Relaxed structures from a DFT study of interstitial H near the interface of amorphous Al2O3 on amorphous Si3N4

They can include metastable forms and reference structures, such as a clean host or a free molecule. Learned potentials proposed many of the starting structures, and made any amorphous part.

A periodic cell (Al52HN72O78Si54, net moment 1 μB), relaxed in r2SCAN:
257
Lattice="11 0 0 0 11 0 0 0 22.616" pbc="T T T"
Si 0.797 3.324 0.016
Si 5.921 1.155 0.228
N 6.595 2.709 0.166
Si 0.875 6.23 0.19
O 0.085 4.789 0.316
N 4.505 4.829 0.272
N 10.754 1.961 0.424
N 0.127 10.278 0.399
O 0.047 7.578 0.529
Si 6.007 4.228 0.735
Si 10.14 8.929 0.691
Al 1.998 9.902 0.747
N 2.262 3.259 0.905
Al 8.843 2.388 0.961
O 8.563 0.594 1.075
Si 3.123 1.805 1.172
N 2.201 6.058 1.221
N 2 0.613 1.337
Si 3.154 4.652 1.329
Si 3.315 7.337 1.414
N 6.896 9.139 1.368
Si 0.322 0.669 1.487
N 8.782 6.05 1.658
N 6.021 0.553 1.786
N 2.494 8.703 2.025
Si 7.489 10.701 1.972
N 9.498 9.028 2.242
N 6.437 4.661 2.332
N 4.709 7.003 2.383
Si 5.873 8.346 2.524
N 4.064 1.91 2.574
Si 8.677 7.505 2.608
N 8.846 3.175 2.679
Si 8.155 4.756 2.656
N 3.688 4.517 3.01
N 10.944 0.337 3.127
Si 4.864 0.394 3.075
Si 5.119 5.468 3.175
N 4.848 9.576 3.157
N 7.114 7.487 3.345
Si 3.198 9.288 3.47
Si 9.705 10.158 3.572
N 8.093 10.813 3.615
Si 3.388 2.972 3.75
N 2.887 10.969 3.894
N 1.706 2.521 3.985
N 9.541 7.24 4.016
Si 1.351 0.854 4.052
N 0.391 4.941 4.119
Si 8.871 3.126 4.436
N 8.441 4.998 4.437
N 5.622 0.746 4.548
Si 10.182 5.845 4.674
Si 7.241 6.444 4.713
N 5.708 5.653 4.794
Si 7.227 0.459 4.965
Si 0.722 3.586 4.983
N 2.743 8.81 5.116
N 10.045 9.534 5.148
N 7.688 2.217 5.287
N 4.044 2.817 5.366
N 10.245 2.814 5.494
Si 9.359 7.991 5.561
Si 2.74 10.509 5.599
N 1.183 0.252 5.673
Si 4.912 1.413 5.908
N 7.66 7.489 5.985
N 10.276 6.703 6.2
N 7.218 10.326 6.328
Si 5.205 5.547 6.424
Si 10.889 10.438 6.352
N 1.505 3.742 6.521
Si 2.951 7.842 6.481
N 3.832 0.299 6.621
Si 3.177 3.462 6.708
N 4.638 7.263 6.705
Si 7.191 2.93 6.807
N 9.747 0.526 7.04
N 3.792 4.977 7.064
Si 7.199 8.68 7.077
N 6.065 1.664 7.19
Si 10.044 2.188 7.172
N 1.849 6.743 7.24
N 6.289 4.403 7.261
Si 8.37 10.712 7.538
Si 0.168 6.515 7.574
N 0.453 9.444 7.621
N 8.792 9.019 7.673
N 8.632 2.904 7.822
N 3.193 8.997 7.832
N 3.503 2.541 8.133
Si 0.877 3.938 8.146
Si 3.536 0.847 8.223
Si 4.565 8.014 8.234
Si 2.934 5.851 8.258
N 0.26 2.39 8.475
N 10.689 5.082 8.472
N 6.194 8.437 8.555
Si 10.166 8.875 8.619
Si 1.832 9.662 8.633
N 2.055 0.331 8.818
Si 6.274 1.136 8.832
N 7.62 0.063 9.043
Si 6.046 4.087 9.042
N 10.683 7.381 8.968
N 2.15 4.608 9.082
N 4.779 0.495 9.374
N 3.827 6.899 9.389
Si 8.302 3.272 9.483
N 6.713 2.573 9.583
Si 3.267 3.439 9.606
N 7.514 4.841 9.58
Si 1.189 1.543 9.681
N 4.672 4.322 10.011
Si 10.58 6.051 9.956
N 9.921 9.797 9.98
Si 6.199 8.456 10.294
N 1.611 9.157 10.268
Si 8.39 10.347 10.432
N 2.339 2.455 10.634
Al 3.073 8.129 10.705
N 9.363 3.102 10.822
N 4.705 9.117 10.842
Si 7.67 5.768 10.904
O 9.213 6.233 10.926
O 6.295 6.767 10.852
Si 4.588 10.86 10.942
N 0.277 0.844 10.971
Si 0.306 10.055 10.961
Al 4.572 5.817 11.055
O 0.718 5.928 11.068
N 7.481 9.066 11.206
N 8.645 0.471 11.649
Si 9.847 1.618 11.557
O 3.256 0.108 11.928
O 3.437 6.915 11.955
N 5.683 0.443 12.117
Al 2.646 1.761 12.313
Al 9.214 4.011 12.437
O 7.66 4.992 12.436
O 10.995 9.612 12.44
O 4.958 5.167 12.8
Al 0.925 5.804 12.771
Al 7.36 0.305 12.881
Al 7.296 8.459 12.982
O 3.987 2.77 13.064
O 9.831 2.337 13.181
O 1.968 4.439 13.344
O 10.544 4.731 13.269
Al 5.356 1.771 13.42
Al 4.732 10.252 13.389
O 6.15 7.243 13.487
Al 4.286 7.271 13.496
O 1.422 1.698 13.7
O 1.127 7.201 13.706
Al 9.933 9.695 13.73
Al 6.482 5.487 13.818
O 8.875 8.24 13.802
O 7.093 1.786 13.908
Al 0.597 3.356 13.909
Al 3.665 4.4 13.922
O 3.913 8.88 13.927
O 6.601 9.847 13.891
O 8.732 10.887 14.223
O 4.494 0.603 14.48
Al 8.799 1.695 14.833
O 3.804 6.162 14.784
O 0.256 9.83 14.918
Al 0.981 0.516 15.028
Al 0.868 8.168 15.045
O 5.957 4.258 15.133
O 7.857 5.944 15.077
Al 8.813 7.388 15.403
O 8.752 3.401 15.49
O 3.378 3.652 15.624
Al 7.444 10.233 15.557
O 10.479 1.223 15.681
O 0.523 3.546 15.681
O 10.517 7.358 15.979
O 2.328 0.114 16.07
Al 4.23 0.242 16.19
Al 7.471 4.541 16.177
O 2.188 8.265 16.205
Al 3.088 6.745 16.255
O 8.075 8.731 16.319
O 8.14 0.825 16.4
Al 4.945 3.433 16.46
O 6 10.642 16.463
O 1.739 5.655 16.582
Al 10.051 3.536 16.686
Al 1.962 3.897 16.657
O 4.869 1.737 16.887
Al 0.16 6.253 17.215
Al 9.895 0.754 17.329
Al 6.613 1.285 17.286
O 6.825 3.148 17.323
Al 2.279 9.724 17.26
O 9.771 5.154 17.369
O 6.801 5.632 17.566
O 3.932 10.106 17.59
O 4.14 6.822 17.659
O 9.577 2.422 17.967
O 4.572 4.152 18.03
O 9.501 10.137 18.046
Al 5.843 6.92 18.24
Al 8.167 8.89 18.216
O 0.488 0.672 18.283
O 1.515 3.344 18.26
O 6.331 8.568 18.289
O 1.302 9.21 18.59
Al 5.401 10.082 18.577
Al 6.336 4.241 18.723
O 6.698 0.358 18.828
O 0.855 6.415 18.817
O 8.93 7.378 18.823
Al 3.627 6.285 19.303
Al 10.919 10.207 19.254
Al 1.359 1.887 19.382
Al 9.123 5.659 19.373
Al 3.955 3.382 19.526
O 3.209 1.799 19.682
Al 9.598 2.843 19.707
O 7.85 4.44 19.668
O 10.365 4.459 19.792
O 2.934 4.822 19.899
O 5.326 6.181 19.864
Al 1.254 7.808 19.858
Al 1.101 4.852 20.003
O 3.063 7.776 20.022
O 7.941 9.386 20.102
O 4.51 10.189 20.127
O 5.634 3.361 20.163
Al 7.88 0.249 20.268
O 9.746 0.119 20.449
O 8.142 2.027 20.377
O 10.834 8.728 20.399
Al 9.185 8.126 20.591
O 1.4 0.512 20.691
Al 3.277 0.35 20.87
O 1.207 3.296 21.045
Al 7.258 3.392 21.131
O 9.092 6.416 21.089
O 1.151 6.332 21.2
Al 4.124 8.736 21.178
O 5.894 8.109 21.47
Al 10.896 0.61 21.63
O 6.714 0.059 21.784
Al 5.315 6.344 21.823
H 4.285 2.331 21.914
O 2.995 9.87 21.958
O 6.828 5.306 22.233
Al 7.073 9.226 22.151
N 4.185 1.406 22.344
O 8.792 3.731 22.289
O 8.872 8.764 22.276
Al 8.713 5.483 22.524
O 3.896 7.462 22.483

A periodic cell (Al52HN72O78Si54, charge -1), relaxed in r2SCAN:
257
Lattice="11 0 0 0 11 0 0 0 22.616" pbc="T T T"
Si 5.827 1.125 0.218
N 6.559 2.683 0.2
O 0.115 4.733 0.249
Si 0.872 6.196 0.185
N 10.743 1.927 0.408
N 4.535 4.924 0.358
N 0.114 10.237 0.423
O 0.011 7.525 0.532
Si 10.131 8.892 0.703
Al 2.004 9.896 0.713
N 2.278 3.214 0.846
Si 5.991 4.203 0.757
Al 8.841 2.365 0.961
O 8.629 0.564 1.098
Si 3.172 1.722 1.068
N 2.188 6.036 1.223
N 1.965 0.599 1.336
Si 3.142 4.617 1.308
Si 3.304 7.319 1.414
N 6.892 9.137 1.374
Si 0.302 0.647 1.501
N 8.771 6.039 1.658
N 6.109 0.6 1.813
N 2.49 8.698 2.007
Si 7.518 10.7 1.972
N 6.439 4.653 2.347
N 9.493 9.003 2.255
N 4.687 7.015 2.414
N 4.047 1.869 2.548
Si 5.856 8.355 2.527
Si 8.656 7.493 2.61
N 8.848 3.16 2.683
Si 8.15 4.738 2.656
Si 4.925 0.414 3.032
N 3.676 4.487 2.999
N 10.917 0.326 3.143
N 4.833 9.603 3.129
Si 5.099 5.456 3.162
N 7.099 7.49 3.352
Si 3.185 9.307 3.448
Si 9.701 10.135 3.583
N 8.095 10.783 3.633
Si 3.375 2.934 3.717
N 2.83 10.956 3.9
N 1.689 2.509 3.981
N 9.52 7.219 4.021
Si 1.326 0.844 4.052
N 0.383 4.935 4.123
Si 8.865 3.11 4.435
N 8.434 4.982 4.442
N 5.618 0.729 4.55
Si 10.164 5.824 4.676
Si 7.228 6.435 4.709
N 5.697 5.641 4.79
Si 7.223 0.441 4.966
Si 0.718 3.575 4.976
N 2.745 8.805 5.112
N 10.043 9.511 5.162
N 7.685 2.202 5.29
N 4.029 2.795 5.352
N 10.239 2.804 5.496
Si 9.351 7.971 5.559
Si 2.715 10.506 5.59
N 1.162 0.262 5.693
Si 4.898 1.395 5.9
N 7.652 7.475 5.991
N 10.264 6.685 6.203
N 7.207 10.314 6.338
Si 5.197 5.536 6.416
Si 10.878 10.43 6.359
N 1.499 3.734 6.519
Si 2.949 7.841 6.475
N 3.818 0.285 6.621
Si 3.171 3.448 6.694
N 4.633 7.251 6.708
Si 7.182 2.917 6.803
N 9.733 0.515 7.048
N 3.785 4.964 7.056
Si 7.194 8.669 7.08
N 6.052 1.654 7.19
Si 10.038 2.177 7.169
N 1.845 6.74 7.239
N 6.283 4.394 7.261
Si 8.357 10.703 7.546
Si 0.164 6.508 7.571
N 0.446 9.44 7.631
N 8.777 9.013 7.694
N 8.626 2.897 7.82
N 3.189 8.985 7.84
N 3.495 2.533 8.129
Si 0.876 3.929 8.141
Si 3.531 0.839 8.219
Si 4.56 8.004 8.235
Si 2.931 5.843 8.25
N 0.255 2.382 8.475
N 10.691 5.075 8.476
N 6.187 8.428 8.558
Si 10.159 8.871 8.624
Si 1.829 9.656 8.635
N 2.053 0.324 8.825
Si 6.266 1.132 8.832
Si 6.042 4.082 9.04
N 10.671 7.374 8.963
N 7.614 0.062 9.053
N 2.148 4.603 9.079
N 4.773 0.493 9.378
N 3.825 6.887 9.389
Si 8.298 3.266 9.479
N 6.708 2.569 9.582
Si 3.263 3.433 9.6
N 7.51 4.837 9.582
Si 1.187 1.539 9.682
N 4.67 4.312 10.013
Si 10.585 6.049 9.954
N 9.92 9.79 9.99
Si 6.196 8.451 10.295
N 1.609 9.15 10.27
Si 8.387 10.342 10.437
N 2.335 2.457 10.635
Al 3.073 8.123 10.701
N 9.359 3.094 10.817
N 4.704 9.114 10.843
Si 7.67 5.76 10.908
O 9.219 6.214 10.929
O 6.295 6.761 10.854
Si 4.586 10.86 10.95
N 0.274 0.841 10.972
Si 0.308 10.052 10.965
Al 4.572 5.809 11.053
O 0.735 5.961 11.058
N 7.481 9.058 11.204
Si 9.846 1.616 11.559
N 8.649 0.461 11.659
O 3.25 0.116 11.92
O 3.435 6.909 11.951
N 5.681 0.445 12.128
Al 2.659 1.768 12.315
Al 9.226 4.014 12.429
O 7.668 4.988 12.44
O 0.006 9.611 12.445
O 4.973 5.184 12.81
Al 0.953 5.829 12.759
Al 7.363 0.323 12.89
Al 7.312 8.467 12.984
O 3.996 2.78 13.076
O 9.832 2.342 13.176
O 10.572 4.738 13.227
O 2.001 4.462 13.319
Al 5.352 1.771 13.448
Al 4.757 10.245 13.405
O 6.171 7.249 13.493
Al 4.306 7.259 13.483
O 1.435 1.716 13.704
O 1.133 7.216 13.717
Al 9.945 9.725 13.734
Al 6.506 5.493 13.84
O 8.89 8.268 13.803
O 7.092 1.796 13.92
Al 0.632 3.386 13.885
Al 3.684 4.415 13.941
O 3.932 8.869 13.911
O 6.624 9.859 13.892
O 8.752 10.918 14.239
O 4.478 0.595 14.481
Al 8.81 1.72 14.847
O 3.79 6.176 14.773
O 0.27 9.871 14.921
Al 0.884 8.204 15.046
Al 1.001 0.553 15.057
O 7.892 5.959 15.073
O 5.978 4.293 15.162
Al 8.823 7.416 15.406
O 8.789 3.413 15.497
O 0.568 3.634 15.631
O 3.399 3.699 15.647
Al 7.465 10.262 15.565
O 10.51 1.287 15.718
O 10.53 7.384 15.967
O 2.341 0.138 16.102
Al 4.253 0.275 16.208
Al 7.516 4.562 16.203
O 2.207 8.296 16.203
Al 3.112 6.778 16.252
O 8.094 8.761 16.322
O 8.165 0.848 16.416
O 6.022 10.684 16.442
Al 4.95 3.494 16.535
Al 10.133 3.516 16.671
Al 1.984 3.928 16.682
O 1.775 5.701 16.683
O 4.904 1.779 16.848
Al 0.145 6.267 17.2
Al 6.621 1.32 17.291
O 6.856 3.183 17.345
O 9.771 5.145 17.332
Al 2.318 9.737 17.285
Al 9.902 0.77 17.356
O 6.831 5.668 17.558
O 4.215 6.857 17.603
O 3.973 10.124 17.596
O 9.576 2.437 17.975
O 4.572 4.177 18.118
O 9.532 10.155 18.055
O 1.362 3.257 18.154
Al 5.89 6.959 18.237
Al 8.176 8.947 18.229
O 0.476 0.708 18.309
O 6.354 8.613 18.299
O 1.332 9.235 18.61
Al 5.412 10.106 18.63
Al 6.307 4.298 18.74
O 6.717 0.385 18.834
O 8.898 7.429 18.826
O 0.593 6.472 18.863
Al 3.68 6.185 19.197
Al 1.498 1.855 19.307
Al 10.955 10.245 19.282
Al 9.219 5.757 19.353
O 3.272 1.665 19.521
Al 9.199 3.134 19.519
O 7.932 4.465 19.59
O 2.777 4.831 19.676
O 10.337 4.431 19.778
O 5.362 6.137 19.836
Al 3.976 3.317 19.904
O 3.079 7.676 19.943
Al 1.258 7.805 19.868
Al 1.045 4.846 20.006
O 5.783 3.34 20.13
O 7.978 9.436 20.103
O 4.532 10.139 20.162
Al 7.896 0.284 20.304
O 9.784 0.229 20.438
O 8.153 2.066 20.408
O 10.841 8.766 20.415
Al 9.19 8.16 20.601
O 1.383 0.548 20.677
Al 3.313 0.347 20.901
O 1.047 3.16 20.926
O 9.114 6.431 21.082
Al 4.066 8.68 21.139
Al 7.214 3.386 21.214
O 1.151 6.323 21.196
H 3.601 3.328 21.396
O 5.901 8.078 21.463
Al 10.929 0.532 21.679
O 6.754 0.06 21.795
Al 5.315 6.336 21.845
O 2.795 9.73 21.806
O 6.832 5.268 22.205
Al 7.045 9.233 22.157
O 8.773 3.731 22.313
O 8.857 8.756 22.286
N 4.175 1.079 22.435
Al 8.7 5.485 22.516
O 3.891 7.459 22.484
Si 0.815 3.253 22.571

A periodic cell (Al52HN72O78Si54, charge -1), relaxed in r2SCAN:
257
Lattice="11 0 0 0 11 0 0 0 22.616" pbc="T T T"
N 6.477 2.667 0.148
Si 5.816 1.085 0.215
O 0.116 4.706 0.236
Si 0.873 6.173 0.165
N 10.75 1.906 0.414
N 4.522 4.924 0.359
N 0.106 10.212 0.428
O 0.005 7.498 0.526
Si 10.129 8.864 0.704
Al 1.999 9.858 0.692
Si 5.969 4.179 0.751
N 2.27 3.185 0.872
Al 8.882 2.348 0.972
O 8.636 0.553 1.093
Si 3.167 1.68 1.076
N 2.18 6.019 1.22
N 1.959 0.561 1.327
Si 3.131 4.601 1.315
Si 3.301 7.299 1.414
N 6.885 9.123 1.362
Si 0.301 0.616 1.508
N 8.76 6.022 1.651
N 6.128 0.6 1.817
N 2.487 8.68 2.003
Si 7.526 10.682 1.967
N 6.431 4.628 2.34
N 9.485 8.986 2.254
N 4.682 6.999 2.419
Si 5.85 8.342 2.52
N 4.044 1.844 2.551
Si 8.142 4.72 2.65
Si 8.649 7.475 2.607
N 8.848 3.145 2.685
Si 4.94 0.401 3.029
N 3.674 4.467 3
N 10.911 0.309 3.148
N 4.828 9.595 3.118
Si 5.096 5.44 3.162
N 7.092 7.478 3.347
Si 3.178 9.3 3.443
Si 9.697 10.116 3.586
N 8.093 10.764 3.633
Si 3.371 2.913 3.718
N 2.816 10.941 3.904
N 1.684 2.493 3.982
N 9.512 7.202 4.018
Si 1.318 0.829 4.062
N 0.377 4.92 4.119
Si 8.861 3.099 4.438
N 8.427 4.968 4.437
N 5.617 0.712 4.553
Si 10.159 5.809 4.674
Si 7.224 6.425 4.707
N 5.695 5.627 4.789
Si 7.223 0.426 4.967
Si 0.714 3.562 4.975
N 2.745 8.792 5.109
N 10.04 9.495 5.165
N 7.681 2.189 5.291
N 4.026 2.78 5.352
N 10.235 2.792 5.498
Si 9.347 7.955 5.557
Si 2.71 10.492 5.592
N 1.156 0.249 5.701
Si 4.895 1.38 5.902
N 7.648 7.466 5.99
N 10.26 6.671 6.201
N 7.205 10.304 6.341
Si 5.194 5.526 6.415
Si 10.871 10.418 6.364
N 1.496 3.724 6.516
Si 2.946 7.83 6.473
N 3.813 0.274 6.624
Si 3.168 3.437 6.692
N 4.63 7.242 6.708
Si 7.178 2.906 6.805
N 9.726 0.505 7.05
N 3.781 4.955 7.051
Si 7.191 8.659 7.082
N 6.048 1.643 7.193
Si 10.033 2.167 7.172
N 1.841 6.73 7.234
N 6.279 4.384 7.261
Si 0.161 6.5 7.57
N 0.439 9.432 7.636
Si 8.351 10.693 7.554
N 8.771 9.003 7.704
N 8.621 2.888 7.822
N 3.181 8.977 7.837
N 3.491 2.525 8.128
Si 0.872 3.921 8.139
Si 3.527 0.832 8.224
Si 2.928 5.835 8.246
Si 4.555 7.998 8.234
N 0.25 2.375 8.474
N 10.686 5.067 8.473
N 6.182 8.424 8.556
Si 10.154 8.863 8.632
Si 1.823 9.65 8.636
N 2.048 0.319 8.828
Si 6.261 1.126 8.838
Si 6.039 4.076 9.04
N 10.673 7.366 8.963
N 7.611 0.059 9.061
N 2.143 4.597 9.074
N 4.768 0.491 9.387
N 3.819 6.881 9.386
Si 8.295 3.26 9.482
N 6.705 2.564 9.585
Si 3.259 3.429 9.598
N 7.508 4.831 9.58
Si 1.181 1.535 9.684
N 4.665 4.309 10.008
Si 10.581 6.04 9.952
N 9.915 9.783 9.997
Si 6.19 8.45 10.295
N 1.603 9.146 10.273
Si 8.383 10.337 10.446
N 2.326 2.457 10.633
Al 3.069 8.123 10.697
N 9.354 3.091 10.823
O 6.291 6.758 10.845
N 4.697 9.113 10.838
Si 7.667 5.76 10.903
O 9.215 6.216 10.923
N 0.267 0.84 10.976
Al 4.568 5.809 11.046
Si 0.304 10.05 10.97
Si 4.578 10.857 10.962
O 0.725 5.943 11.061
N 7.472 9.057 11.207
Si 9.841 1.615 11.571
N 8.649 0.45 11.677
O 3.24 0.125 11.923
O 3.429 6.91 11.945
N 5.674 0.447 12.142
Al 2.649 1.776 12.315
Al 9.227 4.015 12.437
O 7.669 4.99 12.435
O 0.004 9.617 12.453
O 4.976 5.192 12.796
Al 0.944 5.836 12.763
Al 7.358 0.342 12.907
Al 7.311 8.487 12.992
O 3.989 2.796 13.058
O 9.813 2.346 13.187
O 1.996 4.478 13.328
O 10.569 4.739 13.25
Al 5.344 1.793 13.443
Al 4.766 10.265 13.441
Al 4.308 7.273 13.467
O 6.17 7.263 13.48
O 1.429 1.735 13.713
O 1.125 7.229 13.709
Al 9.936 9.76 13.736
Al 6.51 5.511 13.824
O 8.89 8.298 13.807
O 7.083 1.819 13.926
Al 0.645 3.406 13.918
Al 3.684 4.429 13.933
O 3.935 8.88 13.909
O 6.624 9.875 13.912
O 8.743 10.947 14.265
O 4.468 0.632 14.494
O 3.794 6.187 14.755
Al 8.805 1.746 14.866
O 0.266 9.896 14.919
Al 0.881 8.228 15.032
Al 0.998 0.572 15.067
O 5.979 4.327 15.144
O 7.905 5.986 15.05
Al 8.831 7.441 15.408
O 8.776 3.444 15.515
O 3.389 3.689 15.625
Al 7.468 10.303 15.59
O 10.508 1.307 15.728
O 0.579 3.64 15.678
O 10.542 7.401 15.97
O 2.338 0.167 16.115
Al 4.246 0.345 16.229
Al 7.5 4.609 16.2
Al 3.139 6.825 16.229
O 2.206 8.327 16.182
O 8.114 8.797 16.326
O 6.02 10.767 16.435
O 8.166 0.895 16.453
Al 4.947 3.562 16.527
Al 10.115 3.559 16.682
Al 2.011 3.954 16.707
O 1.817 5.726 16.672
O 4.868 1.849 16.91
Al 0.18 6.292 17.202
Al 6.604 1.381 17.321
Al 2.345 9.747 17.28
Al 9.918 0.801 17.375
O 6.798 3.262 17.363
O 9.8 5.179 17.357
O 6.903 5.755 17.532
O 4.248 6.988 17.558
O 3.988 10.172 17.598
O 9.59 2.473 17.988
O 4.539 4.468 17.979
O 9.581 10.175 18.063
Al 5.917 7.036 18.175
Al 8.227 8.967 18.235
O 0.499 0.761 18.326
O 1.411 3.375 18.256
O 6.398 8.675 18.286
O 1.394 9.25 18.632
Al 5.419 10.131 18.638
Al 6.247 4.446 18.757
O 0.705 6.436 18.849
O 8.962 7.445 18.823
O 6.703 0.417 18.852
Al 3.778 6.017 19.067
Al 0.017 10.266 19.305
Al 1.491 1.886 19.364
Al 9.208 5.757 19.355
Al 9.186 3.152 19.534
O 3.26 1.669 19.618
O 7.91 4.474 19.597
O 5.469 6.109 19.744
O 10.339 4.44 19.805
Al 1.096 4.804 19.937
O 2.903 4.757 19.87
O 3.153 7.547 19.905
Al 1.331 7.776 19.876
O 5.707 3.401 20.097
O 8.004 9.439 20.102
Al 3.932 3.245 20.209
O 4.519 10.102 20.162
Al 7.897 0.286 20.307
O 9.777 0.245 20.44
O 8.119 2.077 20.394
O 10.885 8.753 20.408
Al 9.229 8.16 20.597
O 1.355 0.494 20.674
Al 3.285 0.267 20.919
O 1.063 3.117 20.925
O 9.098 6.429 21.083
Al 4.058 8.613 21.095
Al 7.17 3.39 21.193
O 1.162 6.298 21.184
O 5.907 8.043 21.436
Al 10.91 0.506 21.694
H 3.649 3.148 21.68
O 6.755 0.036 21.791
Al 5.313 6.325 21.85
O 2.739 9.636 21.756
Al 7.046 9.206 22.14
O 6.817 5.243 22.193
O 8.743 3.705 22.333
O 8.861 8.743 22.281
N 4.157 0.956 22.468
Al 8.688 5.468 22.508
O 3.909 7.449 22.495
Si 0.82 3.23 22.576
